When a thin film exposing the (010) face of Sr2ScSbO6 (thickness ≈ 11 Å, S substituted for the outermost O) is calculated with HISS+SOC, the calculated smallest direct gap is 2.612 eV.